crystal; space group; system; functional; surface energy [J/m²]
Li4Ca3Ge2N6; C2/m; (100) surface; DFT-r2SCAN; 1.10
wurtzstannite Cu2HgGeS4(110) slab; -; -; DFT-r2SCAN; 0.26
CaPd8(110) slab; I4/mmm; -; DFT-r2SCAN; 1.44
BaSr2Y6O12(11-20) slab; P-6; -; DFT-r2SCAN; 1.08